First-principles data

According to HISS, the orthorhombic SrCaAuN (001) surface in Cmcm, no. 63 (film 9.8 angstroms in thickness) (remark: doubtful: it includes the strain energy of another functional's geometry) has a surface energy of 0.57 J/m2. At the OFR2 level, the (001) surface of Zr2TiO6 in P42/mnm (14.1 Å film) (remark: doubtful: it includes the strain energy of another functional's geometry) shows a surface energy of 2.00 J/m2. According to PBEsol, the orthorhombic La₃Pd (100) surface in Pnma, no. 62 (film 3.6 angstroms in thickness) has a surface energy of 1.11 J/m2. According to PBEsol, the tetragonal Nb₅Pd₄Au (101) surface in P4/mmm, no. 123 (film 11.1 angstroms in thickness) has a surface energy of 2.46 J/m2. At the r2SCAN+SOC level, the orthorhombic TiTaW₄ (100) surface in Cmmm, no. 65 (film 8.9 angstroms in thickness) (remark: doubtful: it includes the strain energy of another functional's geometry) shows a surface energy of 3.08 J/m2. According to WC, the (010) surface of In2SnMoO8 in Cmmm (10.4 Å film) has a surface energy of 0.35 J/m2. According to SevenNet-l3i5 (machine-learned potential), the hexagonal SrPd₂Ga (101̄0) surface in P6₃/mmc, no. 194 (film 7.5 angstroms in thickness) has a surface energy of 1.06 J/m2. According to WC, the (100) surface of Ruddlesden-Popper Ba2ZrO4 in I4/mmm (4.2 Å film) (remark: doubtful: it includes the strain energy of another functional's geometry) has a surface energy of 0.82 J/m2. According to HSE06, the (100) surface of RaAgSF in P4/nmm (8.6 Å film) has a surface energy of 0.52 J/m2. At the PET-OMat-S (machine-learned potential) level, the monoclinic Sr₃Au₂Sn₂ (001) surface in C2/m, no. 12 (film 22.7 angstroms in thickness) shows a surface energy of 0.57 J/m2. According to TM, the monoclinic LaRhGe (010) surface in C2/m, no. 12 (film 8.8 angstroms in thickness) (remark: doubtful: it includes the strain energy of another functional's geometry) has a surface energy of 1.64 J/m2. At the PBEsol level, the (100) surface of orthorhombic TlO4Cl in Pnma (9.3 Å film) shows a surface energy of 0.12 J/m2. According to r²SCAN, the ThSi2-type yttrium disilicide (110) surface (film 8.3 angstroms in thickness) has a surface energy of 0.74 J/m2. At the PET-OMat-S (machine-learned potential) level, the (10-11) surface of Fe2CoNi2 in R-3m (6.4 Å film) shows a surface energy of 2.41 J/m2. According to r²SCAN, the monoclinic La₃PtCu (010) surface in C2/m, no. 12 (film 6.1 angstroms in thickness) has a surface energy of 1.04 J/m2. At the PBEsol level, the monoclinic Sc₄CoSb (110) surface in C2/c, no. 15 (film 12.8 angstroms in thickness) shows a surface energy of 0.99 J/m2. At the HSE06 level, the (0001) surface of Rh3Al4 in R-3m (6.7 Å film) (remark: doubtful: it includes the strain energy of another functional's geometry) shows a surface energy of 1.64 J/m2. According to HSE06, the tetragonal Ta₈Ni (110) surface in I4/mmm, no. 139 (film 13.5 angstroms in thickness) (remark: doubtful: it includes the strain energy of another functional's geometry) has a surface energy of 2.86 J/m2. According to HSE06, the (110) surface plane of tetragonal magnesium cyanamide (MgCN₂) in I4̄2d, no. 122 (film 9.5 angstroms in thickness) (remark: doubtful: the cells may differ in a second way, such as a distortion that only some of them made, so their differences needn't come from the stated change) has a surface energy of 0.38 J/m2. According to LAK, the tetragonal Mg₂ZnN₂ (100) surface in I4/mmm, no. 139 (film 9.4 angstroms in thickness) (remark: doubtful: it includes the strain energy of another functional's geometry) has a surface energy of 1.64 J/m2. At the r²SCAN level, the tetragonal CdCoOS (101) surface in P4/nmm, no. 129 (film 10.2 angstroms in thickness) shows a surface energy of 0.31 J/m2. At the AM05 level, the monoclinic V₇Mo₂ (100) surface in C2/m, no. 12 (film 9.0 angstroms in thickness) (remark: doubtful: it includes the strain energy of another functional's geometry) shows a surface energy of 3.30 J/m2. At the HSE12 level, the tetragonal IrCuZnGa (100) surface in I4̄m2, no. 119 (film 7.6 angstroms in thickness) (remark: doubtful: it includes the strain energy of another functional's geometry) shows a surface energy of 1.53 J/m2. At the HSE06 level, the orthorhombic UB₂C (001) surface (film 12.2 angstroms in thickness) (remark: doubtful: it includes the strain energy of another functional's geometry) shows a surface energy of 3.30 J/m2. According to r²SCAN, the tetragonal Ba₃LaO₄ (100) surface in I4/mmm, no. 139 (film 5.4 angstroms in thickness) has a surface energy of 0.26 J/m2. According to SOGGA, the (110) surface of Ti4CO in I41md (7.4 Å film) (remark: doubtful: it includes the strain energy of another functional's geometry) has a surface energy of 3.01 J/m2. According to PBEsol, the rhombohedral Y₃Se₂ (101̄1) surface in R3̄c, no. 167 (film 14.2 angstroms in thickness) has a surface energy of 0.93 J/m2. According to LDA, the (101) surface of Cu2PSe4 in I-42m (9.7 Å film) (remark: doubtful: it includes the strain energy of another functional's geometry) has a surface energy of 0.39 J/m2. According to PBEsol, the (10-10) surface of Mn2Rh3Sb in P-3m1 (15.0 Å film) has a surface energy of 1.75 J/m2. According to PET-MAD-S 1.6 (machine-learned potential), the (001) surface of Pt2Ag in P21/m (8.3 Å film) has a surface energy of 1.53 J/m2. According to HSE06, the monoclinic MgSiPAs (010) surface in Cc, no. 9 (film 16.5 angstroms in thickness) has a surface energy of 0.80 J/m2. At the TM level, the tetragonal PtAu₃ (110) surface in P4/mmm, no. 123 (film 8.1 angstroms in thickness) (remark: doubtful: it includes the strain energy of another functional's geometry) shows a surface energy of 1.64 J/m2.